Computed values

compound	symmetry	system	method	remark	result	expt.
amorphous InGaZnO4 (cooled at 3 K/ps)	-	Ga atom (neighbours O at 1.81, 1.85, 1.87 and 1.87 Å; nearest metal Zn at 2.80 Å; 2.29 Å from the defect) at an O vacancy (charge +2; the missing O was bonded to 2 In, 1 Ga and 1 Zn; nearest metals In at 2.0 Å, Zn at 2.1 Å, Ga at 2.3 Å, In at 2.8 Å and In at 2.8 Å)	LAK ΔSCF on r²SCAN geometries	not checked against measurements; a learned potential made the glass; includes a lasting rearrangement of the glass; without the cell's charged background, about 0.2 eV higher per unit of positive charge	core-electron binding energy shift ΔCEBE of Ga 2p from the Ga mean in the defect-free film 0.04 eV	-
Mo(PF<sub>3</sub>)<sub>5</sub>* → Mo(PF<sub>3</sub>)<sub>4</sub>* + PF<sub>3</sub>* on hex. MoSi<sub>2</sub>(10-11) (Si-term.)	-	-	rev-vdW-DF2	this method missed its lab check	activation energy from the adsorbed reactant 0.77 eV	-
amorphous InGaO_x (In/Ga = 1/5)	-	O atom (bonded to 1 In and 2 Ga; 2.27 Å from the defect) at an O vacancy holding one H (charge +1; as H on metal; the missing O was bonded to 3 Ga; nearest metals Ga at 2.0 Å, Ga at 2.2 Å, Ga at 2.7 Å, Ga at 3.0 Å and Ga at 3.3 Å)	r2SCAN	not checked against measurements; a learned potential made the glass; includes a lasting rearrangement of the glass; without the cell's charged background, about 0.2 eV higher per unit of positive charge; with the core hole its sign may differ	initial-state O 1s core-level binding energy shift relative to the O average in the defect-free film 0.33 eV; O 1s binding energy shift in the initial-state approximation, relative to the same atom without the defect 0.65 eV	-
methyl-terminated amorphous SiO<sub>2</sub> with residual OH (2.8 Si-CH<sub>3</sub> and 1.4 OH per nm²), a model of SiOCH	-	tricarbonyl(2,3-dimethylbutadiene)ruthenium adsorbed on a full inhibitor layer of (dimethylamino)trimethylsilane (bound by SiMe3(NMe2) + H* → SiC3H9* + C2H7N; 0.7 per nm²), surface cell area 1.45 nm², p = 10 Pa	transition-state theory on rev-vdW-DF2//r²SCAN+rVV10	not checked against measurements; one patch of a glass that a learned potential made; the slab may have a lower form; with estimated vibrations	log10 θ<sub>eq</sub> of the intact molecule at 250 °C, neglecting reactions -10.9	-
a-Al<sub>2</sub>O<sub>3</sub> with a surface OH coverage of 7.2 per nm²	-	reaction [C6H5N]H* + HfCl4 → [C6H5N]HfCl3* + HCl at a full inhibitor layer of aniline (bound by aniline + OH* → C6H6N* + H2O; 4.5 per nm²), less one molecule per cell,, surface cell area 1.11 nm², p = 10 Pa	transition-state theory on HSE06-D3(BJ)//r²SCAN+rVV10	not checked against measurements; one patch of a glass that a learned potential made; the slab has a lower form; with estimated vibrations	common logarithm of the net per-site reaction rate in s⁻¹ at 150 °C, competition from other reactions ignored -8.0; common logarithm of the net per-site reaction rate in s⁻¹ at 250 °C, competition from other reactions ignored -4.0; common logarithm of the net per-site reaction rate in s⁻¹ at 350 °C, competition from other reactions ignored -1.4	-
H-passivated Si(001)-2×1, except at the reaction site, with a single subsurface As atom just below that site	-	reaction SiHCl3(g) → SiHCl2* + Cl* (dissociative adsorption) at the two atoms of one dimer (bare Si and bare Si), 2.36 nm² slab cell	r²SCAN+rVV10	-	ZPE shift of the forward reaction barrier, from the adsorbed state -0.01 eV; ΔE<sub>ZPE</sub> of the TS with respect to the separated reactants 0.00 eV; ΔZPE_ads before reaction 0.01 eV; ΔE<sub>ZPE</sub> of the product state, referenced to the separated reactants 0.02 eV	-
hydrogenated a-Si containing 10 atomic percent hydrogen (represented by H<sub>12</sub>Si<sub>108</sub>)	-	one H2O molecule, site of lowest insertion energy in one supercell, nearest atom of the unperturbed glass 2.69 Å from its center, tightest contact H–H 1.89 Å	r²SCAN on r²SCAN+rVV10 geometries	not checked against measurements; a learned potential made the glass; for the intact gas, which may also react with the glass	ΔE<sub>sol</sub> (free gas → dissolved state, negative if exothermic) -0.30 eV	-
amorphous In-Ga-Zn oxide (In:Ga:Zn = 1:2:1)	-	O atom (bonded to 1 Ga and 3 Zn at 1.93 to 2.02 Å), defect-free, quenched sample 4	LAK on r²SCAN geometries	such values missed their lab check; a learned potential made the glass	¹⁷O C_Q 1.43 MHz	-
amorphous InZnO_x (In/Zn = 1/1)	-	hydroxyl's O at interstitial H (charge +1)	LAK with a full core hole on r²SCAN geometries	such values missed their lab check; a learned potential made the glass; some sites aren't minima in HSE06; most sites include a lasting rearrangement of the glass	mean of 15 site-resolved O K-edge NEXAFS onsets (threshold of 0.25 Mb, spectra broadened by 1 eV and calibrated to the experimental peak of ZnO) 533.23 eV; photon energy at which the O K-edge absorption cross-section rises to 0.25 Mb (lowest of 15 sites, 1 eV broadening, calibrated on the experimental ZnO peak) 532.38 eV; O K-edge onset (σ = 0.25 Mb, 1 eV broadening, calibrated to expt. ZnO peak, max. of 15 sites) 533.94 eV; site-to-site variation in the oxygen K-edge onset (1σ, 15 sites) 0.43 eV; average O K-edge NEXAFS onset energy (5 sites each bonded to 2 In and 1 Zn, 0.25 Mb cross-section criterion, 1 eV broadening, aligned using the experimental ZnO peak) 533.14 eV; O K-edge XAS leading-edge position at a cross section of 0.25 Mb, averaged across the 4 absorbing atoms each bonded to 3 In, with 1 eV broadening and energies calibrated to the measured ZnO peak 532.98 eV	-
lone manganese adatom on otherwise adsorbate-free β-Si<sub>3</sub>N<sub>4</sub>(0001)	-	-	transition-state theory on HSE06//r²SCAN+rVV10 with r²SCAN+rVV10's prefactor	the same calculation in r2SCAN+rVV10 missed its lab check on barriers; the program warned about an electronic state; the surface is metastable, as it has a lower form	k<sub>hop</sub> per path along the easiest direction (T = 25 °C) 2.8e-14 s⁻¹; k<sub>hop</sub> per path along the easiest direction (T = 100 °C) 4.9e-09 s⁻¹; k<sub>hop</sub> per path along the easiest direction (T = 250 °C) 0.0045 s⁻¹; k<sub>hop</sub> per path along the easiest direction (T = 400 °C) 9.1 s⁻¹	-
AlN in the amorphous state	-	one Kr atom, guest stationary in the most stable position of one cell, its centre 0.85 Å from the nearest atom of the empty glass, nearest guest–host pair Kr–Al at 2.40 Å	r²SCAN+rVV10	a learned potential made the glass; bonds of the glass change	atoms-in-molecules (AIM) charge on krypton -0.16 e; Δr<sub>max</sub> of the host atoms 1.82 Å; energy cost of deforming the glass 1.38 eV; strain energy still stored in the matrix after removal of the gas species 0.80 eV	-
Sc(CH3C(O)CHC(CH2)O) adsorbed on Sc/Si-terminated ScSi(010) (axes c < a < b)	-	-	rev-vdW-DF2	-	shortest Sc-Si distance (adsorbate Sc, surface Si) 2.67 Å; shortest bond from adsorbate Sc to surface Sc 3.04 Å; shortest C-Sc distance (adsorbate C, surface Sc) 2.35 Å; shortest O-Sc distance (adsorbate O, surface Sc) 2.12 Å; d<sub>max</sub>(C-C) within the adsorbate 1.52 Å; longest scandium-oxygen bond length in the adsorbate 2.01 Å	-
Mn–Kr pair (neutral atoms, isolated)	-	most stable electronic state found within the spin-unrestricted approach	scalar-relativistic r²SCAN	-	⟨S²⟩ value at R = 0.25 Å 0.75; ⟨S²⟩ value at R = 0.3 Å 0.75; ⟨S²⟩ value at R = 0.35 Å 3.75; ⟨S²⟩ value at R = 0.4 Å 3.75; ⟨S²⟩ value at R = 0.45 Å 3.76; ⟨S²⟩ value at R = 0.5 Å 3.76	-
bare platinum(111)	-	tetrakis(dimethylamido)hafnium adsorbed on a full inhibitor layer of (dimethylamino)trimethylsilane (bound by SiMe3(NMe2) → SiC5H14N* + ½ H2; 1.8 per nm²), surface cell area 1.67 nm², p = 10 Pa	transition-state theory on optB88-vdW//r²SCAN+rVV10	not checked against measurements; with estimated vibrations	log10 θ<sub>eq</sub> of the intact molecule at 250 °C, neglecting reactions -7.0	-
bond scission of adsorbed NH<sub>2</sub>NH that gives NHNH* and H* on tungsten (110)	-	-	RPBE//rev-vdW-DF2	not checked against measurements	reaction energy E<sub>rxn</sub>, non-interacting separate adsorbates -0.71 eV	-
m-HfO<sub>2</sub>	-	Zr substitutional on Hf, charge state q = 0	r2SCAN	-	d(Zr–O) for the 4th nearest O atom 2.15 Å; spring constant along the line from zirconium to the 4th closest oxygen atom 3.7 eV/Å²; d(Zr–O) for the 5th nearest O atom 2.18 Å; spring constant along the line from zirconium to the 5th closest oxygen atom 3.6 eV/Å²; d(Zr–O) for the 6th nearest O atom 2.25 Å; spring constant along the line from zirconium to the 6th closest oxygen atom 1.7 eV/Å²	-
CF3COOH adsorbed on Ru(0001), with a full layer of H in fcc hollows	-	coverage 0.99 per nm², intact	r²SCAN+rVV10	at best metastable, as a reacted form is lower in r2SCAN+rVV10	slab deformation energy 0.00 eV; adsorbate distortion energy 0.01 eV; ΔE<sub>int</sub> of the deformed adsorbate and slab -0.42 eV; nonlocal correlation contribution to the adsorption energy (dispersion) -0.30 eV	-
ordered Ge<sub>0.25</sub>Si<sub>0.75</sub>	P-4m2, #115	Li in an interstitial position, alloy with ordered site occupancies	r²SCAN with HSE06 band edges	a lower state may be missing; this method missed its lab check	most positive stable charge state 1 e; lower end of the stable charge-state range 0.00 e	-
amorphous SiOCN with 11 at.% H (Si<sub>40</sub>O<sub>40</sub>N<sub>18</sub>C<sub>10</sub>H<sub>14</sub> model)	-	reaction Si-O + HF → Si-F + H-O of one molecule with one Si-O bond, at the TS for a typical Si–O bond with length 1.62 Å and Si–O–Si angle 120°, attacked Si having 3 O and 1 N neighbors, leaving O having 2 Si	r²SCAN+rVV10	the glass is a bond-switching model; the attacked bond doesn't fully break; a higher saddle may lie on the way	Bader charge on the attacked Si atom 3.22 e; net Bader charge on the departing O -1.57 e; q<sub>Bader</sub>(F of the molecule) -0.81 e; QTAIM charge of the transferred H atom 0.70 e	-
an adlayer of atomic F on Rh(211)	-	1.07 nm² cell	r²SCAN+rVV10//rev-vdW-DF2	the surface itself rearranges; the energy of spin polarization is rev-vdW-DF2's; may be far too high, as forms that rebuild the surface were set aside; the slab's lower magnetic state isn't used	adsorbate formation energy averaged over the layer, 22.5 nm⁻², with the chemical potential set by F<sub>2</sub>(g) -2.21 eV	-
bare Si(100), with buckled dimers (p(2×2))	-	surface Si atom (bonded to 3 Si, and to C of the adsorbate; 0.4 Å below the adsorbate-free surface's top heavy atom; one of 4 alike) beside intact adsorbed hexafluorobutadiene, coverage 0.85 per nm²	PBEsol ΔSCF on r²SCAN+rVV10 geometries	its lab check passed, but had no case like this	E<sub>B</sub>(Si 2p3/2) (adsorbate-free surface E<sub>vac</sub> = 0, calibrated to one experimental line) 104.34 eV; Si 2p3/2 BE shift from the substrate signal 0.00 eV	-
dissociation of Y(SH)<sub>3</sub>⁺ into Y(SH)<sub>2</sub> and SH⁺ in the gas phase	-	-	ωB97M-V//ωB97X-D3(BJ)	not checked against measurements	fragmentation energy at 0 K 5.71 eV	-
dissociative electron capture by gaseous LaO(OH) to give La(OH)⁻ and atomic oxygen	-	-	B2GP-PLYP-D3(BJ)//ωB97X-D3(BJ)	not checked against measurements; spin-contaminated	thermochemical threshold at 0 K 6.76 eV	-
the aqueous cleavage of the Si-N bond of SiF-NH at a corner of the cage Si4(NH)6, whose other corners bear H (a cluster model of silicon nitride) by HF	-	3 further explicit waters, etchant at 1 mol/L, associative path	PBE0-D3(BJ)/SMD//B3LYP-D4	this method missed its lab check	relative Gibbs energy of the pre-reactive complex (25 °C, separated reactants as zero) 10.6 kJ/mol; ΔG‡(TS1) vs. separated reactants (Si–F formation, 25 °C) 36.5 kJ/mol; free energy of intermediate 1 (adduct) at 25 °C with respect to the separated reactants -48.5 kJ/mol; ΔG(IM2) relative to isolated reactants (adduct, T = 25 °C) -44.1 kJ/mol; relative free energy of the product complex (PC) at 25 °C, with the sum of the isolated reactants set to zero -113.7 kJ/mol	-
HfRhSn	P-62m	r2SCAN structure	HSE06	-	areal ballistic conductance for transport normal to the (0001) plane 0.498 ×10¹⁵ S/m²; areal ballistic conductance for transport normal to the (10-10) plane 0.0568 ×10¹⁵ S/m²; areal ballistic conductance for transport normal to the (11-20) plane 0.0559 ×10¹⁵ S/m²; areal ballistic conductance for transport normal to the (10-11) plane 0.433 ×10¹⁵ S/m²	-
heavily aluminum-doped SiGe (F-43m, 1.5×10²¹ dopant atoms/cm³ on 6.25% of the germanium sites)	-	neutral dopants arranged periodically in an ordered alloy, fixed undoped r2SCAN cell, without spin-orbit interaction	TASK on r²SCAN geometries	not checked against measurements	v<sub>doped</sub>/v<sub>undoped</sub> (band velocity at the Fermi surface, supercell folding corrected) 0.98; Bloch spectral weight of the unfolded band at the Fermi level E<sub>F</sub> 84 %; projection of the band onto Al atoms at the Fermi surface 4.8 %; projected weight of the undoped band on the atom to be replaced, at the Fermi surface 3.8 %	-
Y–Pb pair (neutral atoms, isolated)	-	most stable electronic state found within the spin-unrestricted approach	scalar-relativistic r²SCAN	-	⟨S²⟩ value at R = 0.8 Å 0.75; ⟨S²⟩ value at R = 0.9 Å 0.75; ⟨S²⟩ value at R = 1 Å 0.75; ⟨S²⟩ value at R = 1.1 Å 0.75; ⟨S²⟩ value at R = 1.2 Å 0.75; ⟨S²⟩ value at R = 1.3 Å 0.75	-
anatase TiO<sub>2</sub> supercell of 8 formula units with 2 Ti replaced by Sc and 1 O vacancy	-	most stable of the configurations tested, unstressed, P1 space group, axes in the ideal anatase setting with a ≤ b	LDA	not checked against measurements; the anatase cell is probably only metastable; the anatase cell is partly reconstructed; an anion lies between two sites, so this means little; includes local shifts around the defects	average Ti polar off-centering along a 0.049 Å; average polar displacement of Ti along b 0.005 Å; mean polar off-centring of titanium along the c axis 0.050 Å; ionic contribution to the polarization based on formal charges 7.4 μC/cm2	-
gas-phase addition reaction of MoO<sub>2</sub>I<sub>2</sub> with HI giving MoO(OH)I<sub>3</sub>	-	-	ωB97X-D3(BJ)	-	H···I distance for the cleaved bond in the product 4.83 Å; Mayer bond order of the broken H-I bond in the product 0.00; d(Mo–I) of the new bond in the product 2.63 Å; Mayer bond order of the new Mo-I bond in the product 1.20; d(H–O) of the new bond in the product 0.97 Å; Mayer bond order of the new H-O bond in the product 0.93	-
clean (010) face of orthorhombic NiSi (Pnma, shortest axis b)	-	surface Ni atom (bonded to 4 Si, and to Mg of the adsorbate; level with the adsorbate-free surface's top heavy atom) beside intact adsorbed MgCp2, surface coverage 0.89 nm⁻²	r²SCAN+rVV10	the thin slab distorts; the surface is metastable, as it has a lower form; partly dissociated, with a bond stretched by over 18%; at best metastable, as a reacted form is lower	smallest bond length d(Ni–Si) 2.21 Å; maximum Ni–Si bond length 2.35 Å; r(Ni_surf–Mg_ads) 2.85 Å	-
Cr<sub>5</sub>B<sub>3</sub>	I4/mcm, #140	-	r2SCAN	-	a-axis length 5.409 Å; cell length c 9.863 Å	a = 5.46 Å (Cr5B3 type)
Al(CH<sub>3</sub>CH(CH<sub>2</sub>)CH<sub>3</sub>)3I* → Al(CH<sub>3</sub>CH(CH<sub>2</sub>)CH<sub>3</sub>)3* + I* on the Al-terminated γ-TiAl(110) surface	-	-	r²SCAN+rVV10//rev-vdW-DF2	this method puts whole depositions too far uphill; the slab's lower magnetic state isn't used	reaction energy E<sub>rxn</sub>, non-interacting separate adsorbates -0.10 eV	-